[PBEsol] rhombohedral InSbSe₃ (R3m, no. 160): formation energy from the elements = -0.04 eV per atom
[PBEsol] TiSnSe₄, freestanding sheet (remark: doubtful): DOS within ~0.2 eV of E_F = 0.208 states/eV per atom